When rhenium at the coincidence-lattice interface of molybdenum (110) with the titanium-terminated (111) face of TiN (most stable site, one solute atom per 0.98 nm², matched at 14:13 surface cells, rotated by 0.8°, TiN strained by 0.2% and -2.7%) is calculated with DFT (r2SCAN) (remark: an idealized interface, with no sites tried inside the TiN), the distance between the rhenium solute and its closest molybdenum neighbor is 2.67 Å, the distance between the rhenium solute and its closest titanium neighbor is 2.71 Å, the Q_Bader(Re solute) is -1.25 e and the Voronoi cell volume of the Re solute is 15.9 Å^3.